gaseous RuEt, name: ethylruthenium by PBE0-D3(BJ)//ωB97X-D3(BJ) (remark: not checked against measurements; a species has a lower, rearranged form) -> vertical IE 7.26 eV, adiabatic ionisation potential (AIP) for forming the rearranged cation 6.70 eV, vertical electron affinity 0.59 eV, electron affinity E(optimized neutral) − E(optimized anion) 0.61 eV
gaseous W(CO)4(NCMe), name: (acetonitrile)tetracarbonyltungsten by ωB97M-V//ωB97X-D3(BJ) (remark: not checked against measurements; far from the other functionals) -> vertical IE 7.03 eV, adiabatic ionization energy 6.81 eV
gaseous InMe(Me-amd), name: (N,N'-dimethylacetamidinato)(methyl)indium by PBE0-D3(BJ)//ωB97X-D3(BJ) (remark: not checked against measurements) -> vertical IE 6.45 eV, adiabatic ionization energy 5.39 eV, vertical electron affinity 0.59 eV, electron affinity E(optimized neutral) − E(optimized anion) 1.14 eV, vertical detachment energy (VDE) of the anion 1.47 eV
gaseous W(CO)4(PF3), name: tetracarbonyl(trifluorophosphine)tungsten by ωB97M-V//ωB97X-D3(BJ) (remark: not checked against measurements; far from the other functionals) -> vertical IE 8.23 eV, adiabatic ionization energy 7.97 eV
gaseous In(OH)3, name: trihydroxoindium by CCSD(T)//ωB97X-D3(BJ) (remark: not checked against measurements) -> vertical IE 11.46 eV, adiabatic ionization energy 10.33 eV, vertical electron affinity 0.48 eV, electron affinity E(optimized neutral) − E(optimized anion) 1.29 eV, vertical detachment energy (VDE) of the anion 2.49 eV
gaseous SiCl3Br, name: bromotrichlorosilane by B2GP-PLYP-D3(BJ)//ωB97X-D3(BJ) -> vertical IE 11.26 eV, adiabatic ionization energy 10.80 eV
gaseous SiCl2(OH2), name: aquadichlorosilicon by PBE0-D3(BJ)//ωB97X-D3(BJ) (remark: not checked against measurements) -> vertical IE 9.06 eV, adiabatic ionization energy 8.05 eV, adiabatic electron affinity (anion is a weakly bound complex of fragments) 1.23 eV, vertical detachment energy (VDE) of the anion as a loosely bound fragment complex 1.96 eV
gaseous Fe(dmbd)(CO)2, name: dicarbonyl(2,3-dimethylbutadiene)iron by r2SCAN-D4//ωB97X-D3(BJ) (remark: not checked against measurements; a ground state's spin is unsure) -> vertical IE 7.58 eV, adiabatic ionization energy 6.67 eV, vertical electron affinity 1.40 eV, electron affinity E(optimized neutral) − E(optimized anion) 1.92 eV
gaseous ZnMe(GeH3), name: (germyl)(methyl)zinc by PBE0-D3(BJ)//ωB97X-D3(BJ) (remark: not checked against measurements) -> vertical IE 8.94 eV, adiabatic ionization energy 8.42 eV, electron affinity E(optimized neutral) − E(optimized anion) 0.08 eV, vertical detachment energy (VDE) of the anion 0.80 eV
gaseous MoCl3Br, name: bromotrichloromolybdenum by ωB97M-V//ωB97X-D3(BJ) (remark: not checked against measurements) -> vertical IE 9.02 eV, adiabatic ionization energy 8.87 eV, vertical electron affinity 2.15 eV, electron affinity E(optimized neutral) − E(optimized anion) 2.96 eV, vertical detachment energy (VDE) of the anion 3.66 eV
gaseous SiHBr3, name: tribromosilane by B2GP-PLYP-D3(BJ)//ωB97X-D3(BJ) -> vertical IE 10.62 eV, adiabatic ionization energy 10.28 eV
gaseous TiCp(OMe)3, name: (cyclopentadienyl)trimethoxotitanium by PBE0-D3(BJ)//ωB97X-D3(BJ) (remark: not checked against measurements) -> vertical IE 8.37 eV, adiabatic ionization energy 7.84 eV, electron affinity E(optimized neutral) − E(optimized anion) 0.49 eV, vertical detachment energy (VDE) of the anion 1.14 eV
gaseous Sn(OAc), name: (acetato)tin by r2SCAN-D4//ωB97X-D3(BJ) (remark: not checked against measurements) -> vertical IE 6.80 eV, adiabatic ionization energy 6.67 eV, vertical electron affinity 0.49 eV, AEA (anion rearranges) 0.87 eV, VDE of the anion after isomerisation 1.55 eV
gaseous PdF2, name: palladium difluoride by B2GP-PLYP-D3(BJ)//ωB97X-D3(BJ) (remark: not checked against measurements; a ground state's spin is unsure) -> vertical IE 11.56 eV, adiabatic ionization energy 11.42 eV, vertical electron affinity 3.32 eV, electron affinity E(optimized neutral) − E(optimized anion) 3.58 eV
gaseous SiCl(NMe2)2, name: chlorobis(dimethylamido)silicon by B2GP-PLYP-D3(BJ)//ωB97X-D3(BJ) (remark: not checked against measurements) -> vertical IE 7.10 eV, adiabatic ionization energy 5.70 eV, vertical electron affinity 0.59 eV, electron affinity E(optimized neutral) − E(optimized anion) 1.54 eV, vertical detachment energy (VDE) of the anion 2.28 eV
gaseous Ga(NEt2)3, name: tris(diethylamido)gallium by B2GP-PLYP-D3(BJ)//ωB97X-D3(BJ) -> vertical IE 7.39 eV
gaseous PbH, name: lead monohydride by B2GP-PLYP-D3(BJ)//ωB97X-D3(BJ) (remark: not checked against measurements) -> vertical IE 7.23 eV, adiabatic ionization energy 7.23 eV, vertical electron affinity 0.78 eV, electron affinity E(optimized neutral) − E(optimized anion) 0.80 eV, vertical detachment energy (VDE) of the anion 0.80 eV
gaseous In(EtCp)Me2, name: (ethylcyclopentadienyl)dimethylindium by PBE0-D3(BJ)//ωB97X-D3(BJ) (remark: not checked against measurements) -> vertical IE 7.62 eV, adiabatic ionisation potential (AIP) for forming the rearranged cation 7.04 eV, AEA (anion rearranges) 0.53 eV, VDE of the anion after isomerisation 1.42 eV
gaseous SO2Br2, name: dibromodioxosulfur by PBE0-D3(BJ)//ωB97X-D3(BJ) (remark: not checked against measurements) -> vertical IE 11.07 eV, adiabatic ionization energy 10.82 eV, vertical electron affinity 1.73 eV, electron affinity E(optimized neutral) − E(optimized anion) 3.19 eV, vertical detachment energy (VDE) of the anion 4.30 eV
gaseous Si(NH2)(OMe), name: amido(methoxo)silicon by CCSD(T)//ωB97X-D3(BJ) (remark: not checked against measurements) -> vertical IE 8.95 eV, adiabatic ionization energy 8.39 eV
gaseous IrF(NH2), name: amidofluoroiridium by r2SCAN-D4//ωB97X-D3(BJ) (remark: not checked against measurements; a ground state's spin is unsure) -> vertical IE 9.07 eV, adiabatic ionization energy 9.06 eV, vertical electron affinity 1.41 eV, electron affinity E(optimized neutral) − E(optimized anion) 1.76 eV
gaseous TiBr4, name: titanium tetrabromide by PBE0-D3(BJ)//ωB97X-D3(BJ) -> vertical IE 10.33 eV
gaseous Zr(OEt), name: ethoxozirconium by B2GP-PLYP-D3(BJ)//ωB97X-D3(BJ) (remark: not checked against measurements; spin-contaminated) -> vertical IE 5.87 eV, adiabatic ionization energy 5.82 eV, vertical electron affinity 0.09 eV, electron affinity E(optimized neutral) − E(optimized anion) 0.22 eV, vertical detachment energy (VDE) of the anion 0.37 eV
gaseous Ir(Me-amd), name: (N,N'-dimethylacetamidinato)iridium by r2SCAN-D4//ωB97X-D3(BJ) (remark: not checked against measurements) -> vertical IE 6.01 eV, adiabatic ionization energy 5.90 eV, vertical electron affinity 0.40 eV, AEA (anion rearranges) 0.90 eV, VDE of the anion after isomerisation 1.33 eV
gaseous WOCl4(NHMe2), name: tetrachloro(dimethylamine)oxotungsten by r2SCAN-D4//ωB97X-D3(BJ) (remark: not checked against measurements) -> vertical IE 9.90 eV, first adiabatic ionization energy (cation fragmented but still loosely held together) 8.46 eV, vertical electron affinity 2.76 eV, electron affinity E(optimized neutral) − E(optimized anion) 3.04 eV, vertical detachment energy (VDE) of the anion 3.21 eV
gaseous GeFBr, name: bromofluorogermylene by PBE0-D3(BJ)//ωB97X-D3(BJ) -> vertical IE 10.45 eV
gaseous Mn(EtCp), name: (ethylcyclopentadienyl)manganese by r2SCAN-D4//ωB97X-D3(BJ) -> vertical IE 6.91 eV, adiabatic ionization energy 6.65 eV
gaseous MgCl(NCO), name: chloro(isocyanato)magnesium by ωB97M-V//ωB97X-D3(BJ) (remark: not checked against measurements) -> vertical IE 10.81 eV, adiabatic ionization energy 10.53 eV, vertical electron affinity 0.42 eV, electron affinity E(optimized neutral) − E(optimized anion) 1.04 eV, vertical detachment energy (VDE) of the anion 1.83 eV
gaseous Rh(CO)(NH3), name: ammine(carbonyl)rhodium by r2SCAN-D4//ωB97X-D3(BJ) (remark: not checked against measurements) -> vertical IE 6.99 eV, vertical electron affinity 0.79 eV, electron affinity E(optimized neutral) − E(optimized anion) 0.97 eV, vertical detachment energy (VDE) of the anion 1.03 eV
gaseous TaI3, name: tantalum triiodide by r2SCAN-D4//ωB97X-D3(BJ) (remark: not checked against measurements; a ground state's spin is unsure) -> vertical IE 6.96 eV, adiabatic ionization energy 6.91 eV, electron affinity E(optimized neutral) − E(optimized anion) 1.90 eV
gaseous BH2(vinyl), name: vinylborane by r2SCAN-D4//ωB97X-D3(BJ) (remark: not checked against measurements) -> vertical IE 10.88 eV, adiabatic ionization energy 9.65 eV, vertical electron affinity 0.37 eV, electron affinity E(optimized neutral) − E(optimized anion) 0.60 eV, vertical detachment energy (VDE) of the anion 0.61 eV
gaseous Ni(NMe2)2, name: bis(dimethylamido)nickel by ωB97M-V//ωB97X-D3(BJ) (remark: not checked against measurements; a ground state's spin is unsure; spin-contaminated) -> vertical IE 6.87 eV, adiabatic ionization energy 6.76 eV